Relaxed structures from a DFT study of an In vacancy near the interface of Al2O3 on cation-terminated In0.5Ga0.5As(001)

They can include metastable forms and reference structures, such as a clean host or a free molecule. Learned potentials proposed many of the starting structures, and made any amorphous part.

A periodic cell (Al58As48Ga28H2In27O98, charge +2, net moment 1 μB), relaxed in r2SCAN:
261
Lattice="11.849 0 0 0 11.7451 0 0.4268 0.5867 31.418" pbc="T T T"
Ga 9.133 3.149 0.064
O 7.831 10.588 0.179
Ga 2.627 3.305 0.271
In 11.456 6.562 0.272
In 6.028 0.046 0.427
Ga 2.897 9.153 0.847
Ga 8.947 9.231 0.816
As 4.373 4.747 1.516
As 7.575 1.838 1.582
As 10.275 4.668 1.683
As 7.511 7.444 1.738
As 10.59 10.77 1.838
As 1.606 1.66 1.875
As 1.533 7.485 1.873
As 4.373 10.614 2.048
Ga 8.716 0.062 2.832
In 5.868 3.248 3.076
Ga 3.082 6.058 3.194
Ga 8.908 6.072 3.194
In 11.717 3.038 3.287
In 5.967 8.92 3.264
Ga 2.957 0.357 3.409
In 0.063 9.13 3.359
As 1.661 4.56 4.6
As 7.529 4.625 4.644
As 7.619 10.508 4.617
As 4.445 1.779 4.718
As 10.316 7.536 4.663
As 4.31 7.586 4.744
As 1.649 10.575 4.92
In 6.032 0.248 6.11
As 0.09 0.38 6.065
Ga 3.018 3.196 6.136
In 0.163 6.119 6.078
Ga 9.055 9.092 6.09
In 5.99 6.153 6.18
Ga 3.06 9.057 6.308
Ga 8.742 3.478 6.396
As 10.521 10.613 7.523
As 1.65 1.602 7.579
As 7.657 1.687 7.604
As 4.41 4.622 7.627
As 10.41 4.705 7.63
As 7.659 7.65 7.592
As 1.697 7.546 7.661
As 4.493 10.526 7.651
Ga 3.086 0.196 9.106
Ga 9.094 0.276 9.078
In 11.939 3.135 9.1
In 6.036 3.192 9.114
Ga 3.087 6.095 9.109
Ga 9.005 6.182 9.092
In 6.061 9.049 9.143
In 0.136 9.062 9.105
As 4.426 1.71 10.539
As 1.69 4.651 10.528
As 7.651 4.696 10.533
As 7.701 10.541 10.52
As 10.378 1.708 10.607
As 4.454 7.548 10.567
As 10.38 7.6 10.563
As 1.699 10.532 10.573
In 6.104 0.286 12.005
Ga 3.063 3.21 11.996
Ga 9.01 3.239 12.026
Ga 3.049 9.015 11.987
Ga 9.001 9.045 12.034
In 11.976 0.238 12.111
In 6.078 6.131 12.091
In 11.977 6.119 12.072
As 4.447 10.496 13.337
As 1.695 1.817 13.485
As 7.651 1.81 13.479
As 4.441 4.637 13.478
As 10.39 4.64 13.54
As 1.694 7.628 13.539
As 10.347 10.472 13.505
As 7.686 7.591 13.563
Ga 3.121 12.01 14.74
Ga 9.018 0.29 14.888
Ga 3.085 6.113 14.933
In 6.022 9.136 14.906
In 5.994 3.187 15.023
In 11.961 3.215 15.119
Ga 9.051 6.073 15.068
In 11.842 8.978 15.083
As 1.648 10.701 16.189
As 4.527 1.46 16.333
As 7.488 10.774 16.3
As 4.526 7.557 16.373
As 10.398 1.571 16.488
As 7.678 4.545 16.516
As 1.8 4.713 16.484
As 10.407 7.433 16.687
Ga 2.933 9.056 17.407
Ga 8.786 9.121 17.494
Ga 3.097 2.906 17.625
In 6.451 6.445 17.795
In 0.464 0.474 18.019
Ga 8.91 2.812 18.003
O 1.545 8.019 18.135
In 6.112 0.395 18.299
In 0.544 6.192 18.321
O 7.401 8.175 18.375
O 1.642 2.128 18.569
O 7.883 1.496 18.919
O 4.366 3.339 18.927
H 9.683 3.71 19.001
O 2.844 10.032 19.075
O 8.777 10.176 19.109
O 3.389 6.029 19.497
O 4.357 0.711 19.588
Al 1.381 8.996 19.581
O 5.763 10.269 19.657
O 0.764 4.625 19.758
Al 4.603 4.847 19.775
O 6.094 5.841 19.779
Al 7.254 9.306 19.753
O 11.529 9.342 19.821
O 11.694 11.77 19.942
Al 1.187 2.955 20.064
Al 10.223 10.649 20.12
Al 4.07 10.797 20.139
O 11.833 6.964 20.458
Al 4.413 2.253 20.57
Al 8.055 1.48 20.746
O 11.502 2.506 20.811
O 6.314 2.206 20.887
O 2.302 8.328 20.936
Al 3.136 6.822 20.987
O 9.616 0.495 21.109
O 2.639 2.934 21.077
Al 0.504 5.517 21.244
O 7.233 8.219 21.186
Al 11.042 8.345 21.327
O 4.793 4.031 21.36
Al 6.239 6.722 21.351
O 9.627 9.548 21.404
O 8.608 3.103 21.49
Al 11.463 0.851 21.626
O 3.231 10.624 21.789
Al 10.336 3.291 21.935
Al 6.75 3.695 21.896
O 7.386 11.932 21.919
O 2.168 5.667 21.986
O 4.591 6.935 21.975
O 4.345 1.203 22.164
O 11.005 4.912 22.224
O 6.973 5.445 22.345
O 1.288 0.928 22.379
Al 3.112 4.081 22.427
O 9.934 7.395 22.462
Al 8.533 8.559 22.49
O 0.376 9.055 22.512
Al 2.195 9.253 22.46
Al 6.025 1.095 22.604
Al 9.018 11.496 22.806
Al 2.913 12.11 22.81
O 10.9 11.448 23.028
O 11.047 2.322 23.244
O 6.563 2.705 23.35
Al 10.325 6.031 23.476
O 1.646 3.749 23.6
O 2.919 8.101 23.626
O 4.2 4.753 23.686
O 8.59 9.968 23.669
Al 1.078 2.063 23.782
Al 3.846 6.561 23.786
O 7.636 7.692 23.827
Al 11.844 10.226 23.808
O 8.87 1.167 23.96
Al 7.326 5.987 24.029
O 1.829 10.335 24.06
O 8.997 5.176 24.231
O 6.198 0.472 24.379
O 2.836 1.288 24.352
O 11.793 6.363 24.436
Al 7.363 1.789 24.602
Al 1.225 5.108 24.72
O 5.311 6.802 24.736
Al 10.351 1.677 24.892
Al 8.209 8.942 25.094
Al 2.44 8.983 25.088
O 12.128 1.455 25.231
Al 5.078 4.67 25.233
O 6.842 4.791 25.243
O 11.057 9.557 25.233
O 2.673 5.937 25.252
O 6.389 9.548 25.397
O 9.501 7.57 25.552
Al 8.573 4.142 25.7
Al 11.439 7.77 25.692
O 10.267 3.352 25.779
Al 6.108 11.23 25.846
Al 3.729 1.47 25.87
Al 5.431 8.157 25.883
O 4.661 3.036 25.966
O 7.856 2.522 26.08
O 1.282 8.315 26.209
O 3.766 8.759 26.214
O 9.786 0.499 26.288
O 1.07 4.308 26.308
O 4.606 11.813 26.55
O 8.626 9.699 26.704
Al 10.322 10.501 26.69
Al 0.776 1.051 26.835
O 4.57 5.363 26.911
Al 2.656 5.11 27.011
O 2.431 1.496 27.121
Al 11.451 3.668 27.077
O 11.168 6.58 27.051
Al 9.404 6.657 27.051
O 6.599 7.481 27.092
O 12.131 11.177 27.06
O 6.974 12.045 27.213
O 8.762 5.04 27.251
Al 8.486 1.266 27.361
Al 2.632 8.097 27.586
Al 4.894 3.668 27.729
O 11.596 2.079 27.877
O 1.955 6.453 27.983
Al 7.665 8.84 28.042
Al 5.626 6.333 28.122
O 3.139 3.818 28.219
O 10.849 9.455 28.224
Al 5.431 12.114 28.334
Al 12.143 6.214 28.434
O 4.192 7.568 28.415
O 4.947 2.101 28.48
O 8.871 2.66 28.543
O 6.307 4.611 28.479
O 8.892 7.462 28.474
O 6.103 9.713 28.482
Al 0.39 10.421 28.615
Al 3.114 1.967 28.743
Al 8.051 4.21 28.699
O 11.766 4.506 28.68
O 1.985 9.525 28.688
O 9.236 12.047 28.847
Al 10.549 1.436 29.204
O 3.733 11.911 29.158
Al 5.217 8.562 29.439
Al 10.025 8.467 29.462
O 8.472 9.495 29.559
O 11.471 7.178 29.687
O 11.762 11.787 29.713
O 6.199 7.103 29.757
Al 3.049 10.471 29.753
Al 8.074 11.151 29.803
O 6.519 12.027 29.832
O 1.761 2.157 29.925
Al 0.656 3.55 29.996
O 8.344 4.739 30.429
O 10.916 2.683 30.572
O 4.198 9.38 30.601
H 4.123 3.191 30.788
O 1.481 4.662 31.078
O 10.474 8.778 31.203
O 2.142 10.771 31.24
In 0.942 0.731 31.414
In 6.959 6.183 31.41

A periodic cell (Al58As48Ga28H2In27O98, net moment 1 μB), relaxed in r2SCAN:
261
Lattice="11.849 0 0 0 11.7451 0 0.4268 0.5867 31.418" pbc="T T T"
In 6.567 5.633 0.035
In 0.523 0.112 0.078
Ga 9.138 3.107 0.108
Ga 2.72 3.333 0.234
O 7.918 10.572 0.157
In 11.471 6.604 0.3
In 6.196 0.048 0.508
Ga 2.986 9.181 0.895
Ga 9.009 9.254 0.885
As 4.444 4.747 1.541
As 7.75 1.78 1.731
As 10.311 4.674 1.678
As 1.766 1.678 1.817
As 7.574 7.453 1.802
As 1.593 7.507 1.873
As 10.604 10.764 1.89
As 4.507 10.611 2.096
In 0.154 3.22 3.133
In 6.008 3.27 3.089
Ga 3.176 6.121 3.198
Ga 9.134 0.305 3.323
Ga 8.945 6.037 3.262
Ga 3.087 0.403 3.412
In 6.127 8.978 3.416
In 0.108 9.136 3.378
As 1.768 4.66 4.627
As 4.575 1.795 4.744
As 7.617 4.574 4.734
As 10.365 7.513 4.678
As 10.527 1.762 4.823
As 4.354 7.633 4.774
As 7.835 10.49 4.799
As 1.681 10.681 4.856
Ga 3.104 3.227 6.109
In 0.191 6.14 6.141
In 6.131 0.215 6.179
In 6.001 6.102 6.171
As 0.09 0.221 6.298
Ga 9.028 3.173 6.271
Ga 9.237 8.985 6.343
Ga 2.986 9.088 6.308
As 1.646 1.73 7.501
As 10.354 4.731 7.631
As 7.592 7.601 7.624
As 4.433 10.571 7.641
As 7.718 1.642 7.71
As 4.36 4.687 7.652
As 1.467 7.784 7.727
In 11.151 9.539 8.568
Ga 2.947 0.21 9.074
In 6.01 3.18 9.085
In 11.886 3.186 9.069
Ga 2.941 6.227 9.061
Ga 8.95 6.175 9.115
In 5.997 9.068 9.105
Ga 9.112 0.184 9.232
As 1.403 10.467 10.315
As 4.332 1.739 10.496
As 1.629 4.706 10.507
As 7.58 4.697 10.548
As 4.365 7.596 10.543
As 10.327 7.72 10.456
As 10.353 1.767 10.646
As 7.582 10.528 10.593
Ga 2.865 9.079 11.839
In 11.962 0.228 12.037
In 5.979 0.328 11.996
Ga 2.998 3.246 11.96
Ga 8.952 3.28 12.034
In 11.891 6.22 11.972
Ga 8.929 9.016 12.02
In 5.994 6.162 12.054
As 4.297 10.514 13.277
As 1.634 1.833 13.455
As 7.588 1.821 13.465
As 4.375 4.662 13.464
As 10.339 4.72 13.51
As 1.622 7.667 13.495
As 10.284 10.499 13.466
As 7.605 7.595 13.568
Ga 3.047 0.292 14.724
In 5.922 9.172 14.836
Ga 8.963 0.3 14.862
Ga 3.014 6.146 14.895
In 5.938 3.208 14.994
In 11.772 9.011 15.034
In 11.904 3.255 15.057
Ga 8.985 6.095 15.061
As 1.583 10.716 16.186
As 4.481 1.472 16.317
As 4.469 7.585 16.344
As 7.424 10.772 16.274
As 10.345 1.611 16.456
As 7.617 4.556 16.514
As 1.75 4.726 16.466
As 10.362 7.459 16.672
Ga 2.882 9.075 17.388
Ga 8.735 9.129 17.474
Ga 3.067 2.924 17.611
In 6.388 6.468 17.774
In 0.408 0.513 17.987
Ga 8.865 2.834 17.985
O 1.524 8.015 18.147
In 6.087 0.402 18.268
In 0.487 6.202 18.297
O 7.365 8.177 18.379
O 1.62 2.138 18.57
O 7.861 1.499 18.917
O 4.342 3.339 18.928
H 9.637 3.717 19.001
O 2.827 10.033 19.077
O 8.758 10.174 19.105
O 3.393 6.032 19.501
O 4.35 0.71 19.593
Al 1.376 8.997 19.586
O 5.743 10.259 19.674
O 0.75 4.634 19.757
Al 4.6 4.844 19.773
O 6.089 5.84 19.778
Al 7.236 9.305 19.756
O 11.529 9.351 19.843
O 11.672 11.779 19.924
Al 1.177 2.965 20.063
Al 10.21 10.646 20.111
Al 4.059 10.794 20.136
O 11.813 6.968 20.466
Al 4.402 2.254 20.567
Al 8.044 1.48 20.739
O 11.498 2.508 20.824
O 6.306 2.211 20.893
O 2.296 8.326 20.945
Al 3.131 6.819 20.989
O 9.607 0.495 21.109
O 2.628 2.935 21.081
Al 0.493 5.522 21.242
O 7.227 8.215 21.193
Al 6.233 6.716 21.349
Al 11.038 8.35 21.336
O 4.784 4.032 21.363
O 9.615 9.547 21.401
O 8.604 3.1 21.499
Al 11.462 0.842 21.611
O 3.223 10.623 21.794
Al 10.332 3.29 21.949
Al 6.748 3.694 21.903
O 7.38 11.933 21.921
O 2.159 5.665 21.986
O 4.586 6.933 21.981
O 4.34 1.206 22.169
O 10.999 4.916 22.233
O 1.284 0.926 22.382
Al 3.107 4.083 22.429
O 6.967 5.445 22.353
O 9.934 7.4 22.476
Al 8.529 8.558 22.493
O 0.374 9.051 22.525
Al 2.192 9.25 22.469
Al 6.021 1.094 22.609
Al 9.019 11.495 22.802
Al 2.91 12.111 22.814
O 10.904 11.442 23.016
O 11.048 2.332 23.264
O 6.56 2.701 23.356
Al 10.322 6.035 23.492
O 1.648 3.746 23.607
O 2.921 8.1 23.636
O 4.201 4.751 23.692
O 8.593 9.967 23.67
Al 1.073 2.061 23.787
Al 3.85 6.56 23.797
O 7.647 7.689 23.837
Al 11.844 10.226 23.816
O 8.879 1.163 23.956
Al 7.315 5.988 24.042
O 1.829 10.329 24.071
O 8.993 5.175 24.243
O 6.21 0.465 24.382
O 2.838 1.282 24.359
O 11.796 6.359 24.447
Al 7.373 1.782 24.599
Al 1.226 5.103 24.732
O 5.323 6.809 24.732
Al 10.351 1.679 24.908
Al 8.221 8.94 25.1
Al 2.443 8.979 25.102
O 12.132 1.441 25.235
Al 5.077 4.651 25.242
O 6.839 4.785 25.25
O 11.062 9.555 25.242
O 2.675 5.936 25.255
O 6.399 9.546 25.401
O 9.517 7.561 25.563
Al 8.575 4.141 25.72
Al 11.447 7.766 25.713
O 10.278 3.354 25.8
Al 3.739 1.455 25.881
Al 5.442 8.156 25.893
Al 6.124 11.229 25.863
O 4.668 3.024 25.969
O 7.87 2.516 26.069
O 1.288 8.314 26.226
O 3.772 8.747 26.223
O 9.792 0.495 26.288
O 1.077 4.298 26.315
O 4.619 11.802 26.549
O 8.636 9.696 26.702
Al 10.329 10.501 26.706
Al 0.788 1.039 26.839
O 4.576 5.359 26.911
Al 2.663 5.1 27.022
O 2.441 1.48 27.126
Al 11.464 3.657 27.102
Al 9.418 6.647 27.067
O 11.183 6.564 27.066
O 6.608 7.474 27.092
O 12.143 11.166 27.071
O 6.994 12.044 27.227
O 8.756 5.041 27.265
Al 8.503 1.278 27.382
Al 2.649 8.09 27.608
Al 4.902 3.659 27.741
O 11.602 2.056 27.88
O 1.965 6.446 27.99
Al 7.671 8.838 28.043
Al 5.639 6.331 28.138
O 3.146 3.802 28.211
O 10.865 9.443 28.224
O 4.208 7.559 28.43
Al 5.467 12.098 28.377
O 4.962 2.087 28.478
O 8.82 2.665 28.544
O 6.304 4.615 28.49
Al 12.154 6.201 28.462
O 8.903 7.459 28.479
O 6.097 9.714 28.46
Al 0.415 10.398 28.623
Al 8.047 4.217 28.736
O 11.794 4.488 28.699
O 2.01 9.516 28.712
Al 3.129 1.944 28.758
O 9.286 12.05 28.846
Al 10.634 1.378 29.244
O 3.759 11.893 29.157
Al 5.24 8.563 29.45
Al 10.03 8.467 29.475
O 8.479 9.501 29.528
O 11.484 7.179 29.7
O 11.816 11.749 29.736
O 6.233 7.112 29.759
Al 3.074 10.467 29.788
Al 8.119 11.157 29.812
O 1.774 2.127 29.929
O 6.563 12.029 29.871
Al 0.688 3.531 30.029
O 8.363 4.73 30.46
O 10.946 2.655 30.576
O 4.234 9.379 30.614
H 4.191 3.299 30.674
O 1.535 4.654 31.075
O 10.479 8.787 31.204
O 2.213 10.79 31.285

A periodic cell (Al58As48Ga28H2In27O98, charge -1, net moment 2 μB), relaxed in r2SCAN:
261
Lattice="11.849 0 0 0 11.7451 0 0.4268 0.5867 31.418" pbc="T T T"
In 6.536 5.655 0.042
In 0.489 0.117 0.111
Ga 9.107 3.15 0.114
O 7.891 10.604 0.165
Ga 2.687 3.317 0.282
In 11.433 6.658 0.33
In 6.135 0.068 0.492
Ga 2.918 9.182 0.895
Ga 8.991 9.292 0.903
As 4.388 4.776 1.531
As 7.662 1.831 1.671
As 10.289 4.71 1.694
As 7.552 7.477 1.777
As 1.708 1.675 1.868
As 1.522 7.558 1.942
As 10.565 10.802 1.927
As 4.418 10.646 2.053
In 5.944 3.299 3.087
In 0.062 3.182 3.202
Ga 3.088 6.101 3.22
Ga 9.02 0.375 3.267
Ga 8.932 6.102 3.276
In 6.011 8.977 3.314
Ga 3.007 0.362 3.485
In 0.111 9.269 3.503
As 7.657 10.53 4.644
As 4.505 1.832 4.725
As 1.718 4.623 4.665
As 7.559 4.64 4.7
As 4.334 7.611 4.745
As 10.313 7.615 4.716
As 10.299 1.806 4.79
As 1.649 10.763 5.043
In 6.062 0.255 6.129
In 0.122 6.141 6.118
Ga 3.021 3.148 6.211
Ga 8.927 3.223 6.241
In 5.988 6.145 6.188
Ga 9.037 9.154 6.223
Ga 3.038 9.134 6.25
As 1.576 1.489 7.342
As 10.492 10.798 7.337
As 4.383 4.669 7.634
As 10.366 4.676 7.621
As 1.662 7.628 7.649
As 7.623 7.623 7.611
As 7.595 1.724 7.672
As 4.482 10.549 7.657
In 11.969 3.043 8.94
In 11.841 9.215 8.944
Ga 9.052 0.185 8.992
Ga 3.013 0.306 8.985
In 5.994 3.217 9.104
Ga 3.022 6.133 9.079
Ga 9.004 6.163 9.066
In 6.033 9.052 9.123
As 4.385 1.73 10.529
As 10.347 1.695 10.522
As 1.639 4.625 10.472
As 7.634 4.7 10.536
As 10.369 7.643 10.509
As 7.649 10.536 10.542
As 1.664 10.556 10.483
As 4.411 7.561 10.559
Ga 2.99 9.049 11.922
In 11.947 0.248 12.017
In 6.052 0.297 11.969
Ga 3.023 3.221 11.953
Ga 9.011 3.218 11.963
In 11.941 6.13 11.985
Ga 8.976 9.04 11.996
In 6.049 6.14 12.054
As 4.394 10.506 13.322
As 1.656 1.813 13.458
As 7.636 1.806 13.451
As 4.409 4.645 13.46
As 10.367 4.652 13.504
As 1.662 7.623 13.499
As 10.326 10.486 13.473
As 7.661 7.59 13.556
Ga 3.078 12.015 14.719
Ga 8.996 0.29 14.856
Ga 3.055 6.121 14.899
In 5.988 9.143 14.863
In 5.975 3.186 14.973
Ga 9.022 6.064 15.034
In 11.815 8.981 15.025
In 11.937 3.224 15.066
As 1.613 10.697 16.186
As 4.5 1.47 16.317
As 7.466 10.765 16.286
As 4.5 7.566 16.357
As 10.37 1.591 16.469
As 7.645 4.54 16.506
As 1.774 4.712 16.469
As 10.386 7.438 16.662
Ga 2.905 9.058 17.393
Ga 8.764 9.115 17.479
Ga 3.079 2.916 17.613
In 6.42 6.447 17.774
In 0.429 0.495 17.991
Ga 8.881 2.824 17.982
O 1.54 8.004 18.152
In 6.095 0.399 18.259
In 0.497 6.191 18.284
O 7.39 8.163 18.381
O 1.633 2.127 18.578
O 7.863 1.5 18.92
O 4.346 3.337 18.937
H 9.649 3.702 19.007
O 2.834 10.027 19.082
O 8.768 10.166 19.111
O 3.39 6.029 19.508
O 4.357 0.707 19.6
Al 1.379 8.992 19.583
Al 7.242 9.299 19.748
O 5.747 10.25 19.672
O 0.747 4.631 19.758
Al 4.6 4.845 19.777
O 6.091 5.838 19.782
O 11.532 9.348 19.841
O 11.679 11.776 19.933
Al 1.177 2.963 20.063
Al 10.215 10.646 20.115
Al 4.064 10.792 20.137
O 11.813 6.968 20.471
Al 4.403 2.254 20.569
Al 8.043 1.484 20.739
O 11.499 2.509 20.829
O 6.305 2.215 20.896
O 2.293 8.328 20.949
Al 3.127 6.82 20.993
O 9.606 0.497 21.108
O 2.626 2.937 21.085
Al 0.489 5.521 21.242
O 7.228 8.216 21.191
Al 11.039 8.349 21.338
O 4.782 4.035 21.369
Al 6.229 6.72 21.351
O 9.62 9.548 21.406
O 8.601 3.103 21.501
Al 11.462 0.842 21.612
O 3.222 10.628 21.798
Al 6.742 3.698 21.906
O 7.378 11.938 21.92
Al 10.329 3.29 21.951
O 2.154 5.667 21.989
O 4.582 6.938 21.982
O 4.337 1.212 22.173
O 10.993 4.917 22.234
O 1.28 0.93 22.387
Al 3.101 4.085 22.434
O 6.961 5.449 22.356
O 9.929 7.4 22.476
Al 8.527 8.561 22.494
O 0.369 9.054 22.529
Al 2.187 9.256 22.469
Al 6.018 1.099 22.609
Al 9.016 11.5 22.802
Al 2.906 12.117 22.819
O 10.9 11.445 23.015
O 11.041 2.339 23.271
O 6.556 2.705 23.357
Al 10.312 6.034 23.493
O 1.639 3.75 23.612
O 2.912 8.106 23.635
O 4.192 4.757 23.697
O 8.586 9.972 23.668
Al 1.065 2.064 23.794
Al 3.838 6.565 23.803
O 7.638 7.696 23.835
Al 11.836 10.23 23.82
O 8.875 1.168 23.954
Al 7.301 5.996 24.046
O 1.821 10.336 24.071
O 8.98 5.182 24.244
O 6.205 0.467 24.378
O 2.828 1.29 24.362
O 11.781 6.361 24.454
Al 7.368 1.783 24.599
Al 1.213 5.107 24.737
O 5.311 6.821 24.732
Al 10.34 1.691 24.918
Al 8.205 8.948 25.1
Al 2.43 8.983 25.101
O 12.12 1.447 25.241
Al 5.063 4.656 25.25
O 11.049 9.564 25.244
O 6.824 4.794 25.253
O 2.659 5.945 25.254
O 6.382 9.554 25.393
O 9.502 7.571 25.567
Al 8.562 4.152 25.725
Al 11.429 7.773 25.719
O 10.267 3.37 25.805
Al 3.722 1.465 25.891
Al 5.425 8.167 25.896
Al 6.11 11.236 25.861
O 4.652 3.032 25.972
O 7.862 2.526 26.061
O 1.272 8.319 26.219
O 3.755 8.757 26.222
O 9.774 0.507 26.292
O 1.064 4.304 26.32
O 4.601 11.806 26.542
O 8.615 9.71 26.698
Al 10.311 10.513 26.71
Al 0.769 1.05 26.851
O 4.554 5.368 26.91
Al 2.644 5.11 27.033
O 2.424 1.492 27.133
Al 11.449 3.672 27.114
O 11.165 6.579 27.079
Al 9.399 6.665 27.076
O 6.59 7.483 27.09
O 12.124 11.177 27.078
O 6.977 12.057 27.218
O 8.735 5.061 27.266
Al 8.484 1.294 27.39
Al 2.625 8.1 27.609
Al 4.881 3.666 27.748
O 11.575 2.067 27.882
O 1.938 6.458 27.992
Al 7.643 8.857 28.045
Al 5.617 6.345 28.141
O 3.13 3.813 28.219
O 10.84 9.458 28.224
O 4.184 7.566 28.424
O 6.056 9.723 28.442
Al 5.445 12.097 28.374
O 4.94 2.089 28.473
O 8.773 2.687 28.537
O 6.277 4.629 28.491
Al 12.131 6.218 28.484
O 8.879 7.481 28.483
Al 0.39 10.411 28.635
Al 8.021 4.241 28.74
O 11.78 4.501 28.706
O 1.986 9.524 28.701
Al 3.107 1.953 28.774
O 9.268 12.076 28.852
O 3.737 11.897 29.157
Al 10.627 1.387 29.262
Al 5.208 8.575 29.448
Al 10.002 8.491 29.483
O 8.448 9.527 29.521
O 11.457 7.201 29.716
O 11.791 11.759 29.745
O 6.21 7.131 29.753
Al 3.044 10.474 29.787
Al 8.107 11.183 29.826
O 1.737 2.126 29.923
O 6.54 12.028 29.855
Al 0.667 3.54 30.047
O 8.344 4.772 30.448
O 10.914 2.679 30.577
O 4.193 9.379 30.612
H 4.137 3.234 30.721
O 1.524 4.654 31.081
O 10.456 8.837 31.2
O 2.15 10.779 31.264
